Calculated properties

In2Ga2N3Sb in Pm was studied in DFT (PBE), where its mean distance from the N site to its 4 nearest neighbours equals 2.087 Å.

Within DFT (PBEsol), In4Ga2N3As3 in Cm is found to have a mean distance from the N site to its 4 nearest neighbours of 2.162 Å.